First-principles data

CoNiSi4 (R-3m) was studied in r²SCAN, where its mean atomic volume equals 12.7 Å³/atom. Within r²SCAN, Zr3Ti2Mn3 (R3m) is found to have a mean atomic volume of 17.9 Å³/atom. Fr2HSb (I4mm) was studied in r²SCAN+rVV10, where its mean atomic volume equals 48.8 Å³/atom. PdScAlTe5 (P3m1) was studied in r²SCAN+rVV10, where its mean atomic volume equals 28.6 Å³/atom. Within r²SCAN, AlB4O7F (Pmmn) is found to have a mean atomic volume of 7.3 Å³/atom. OsRu3Sb2Ti3 (R3m) was studied in r²SCAN, where its mean atomic volume equals 16.3 Å³/atom. BaRh2Ge2As4 (P21) was studied in r²SCAN, where its mean atomic volume equals 21.9 Å³/atom. Within r²SCAN+rVV10, Cl7PrZr (P-1) is found to have a mean atomic volume of 31.1 Å³/atom. Within r²SCAN, As2FeRuV2 (P21/m) (NSP calculation) is found to have a mean atomic volume of 13.3 Å³/atom. Within r²SCAN+rVV10, CrO7Pt2 (P21) is found to have a mean atomic volume of 13.2 Å³/atom. Within r²SCAN, La2O6RhY (R-3) is found to have a mean atomic volume of 13.8 Å³/atom. CaCuMnSe4Zn (P4/nmm) was studied in r²SCAN, where its mean atomic volume equals 22.1 Å³/atom. O2P2Te (C2/c) was studied in r²SCAN+rVV10, where its mean atomic volume equals 19.9 Å³/atom. C3SbY2 (P-1) was studied in r²SCAN+rVV10, where its mean atomic volume equals 18.0 Å³/atom. SiTi (I41/amd) was studied in r²SCAN, where its mean atomic volume equals 14.8 Å³/atom. N6NbSi2Ta (Pmc21) was studied in r²SCAN, where its mean atomic volume equals 11.7 Å³/atom. MgInAlO4 (P4122) was studied in r²SCAN, where its mean atomic volume equals 10.8 Å³/atom. Within r²SCAN+rVV10, NiSi2S5 (P21) is found to have a mean atomic volume of 19.6 Å³/atom. Within r²SCAN+rVV10, SnIr2O7 (C2/c) is found to have a mean atomic volume of 11.0 Å³/atom. MoNiO3 (Cmcm) was studied in r²SCAN, where its mean atomic volume equals 9.9 Å³/atom. Within r²SCAN, BC2TaZr2 (Cmcm) is found to have a mean atomic volume of 12.6 Å³/atom. BaNiO4Ti (Pmc21) was studied in r²SCAN+U, where its mean atomic volume equals 12.4 Å³/atom. Within r²SCAN+rVV10, CrO7SiTe (P21) is found to have a mean atomic volume of 12.0 Å³/atom. Within r²SCAN, BaFe2N4Ni2 (P2) is found to have a mean atomic volume of 14.6 Å³/atom. Within rev-vdW-DF2, CuSn2As2 (R-3m) is found to have a mean atomic volume of 22.9 Å³/atom. U2Nb (P6/mmm) (no spin) was studied in r²SCAN, where its mean atomic volume equals 19.0 Å³/atom. Within r²SCAN, As3GaHf5 (P63/mcm) is found to have a mean atomic volume of 18.1 Å³/atom. K2Po4Rb2Zr (I41/acd) was studied in r²SCAN, where its mean atomic volume equals 47.5 Å³/atom. Within r²SCAN, N4Ta2Zn (I-42d) is found to have a mean atomic volume of 11.9 Å³/atom. GaSnV2 (F-43m) was studied in r²SCAN, where its mean atomic volume equals 16.5 Å³/atom. Al6B (R-3) was studied in r²SCAN, where its mean atomic volume equals 14.7 Å³/atom. Si3SrW5 (Pmma) was studied in r²SCAN, where its mean atomic volume equals 17.9 Å³/atom.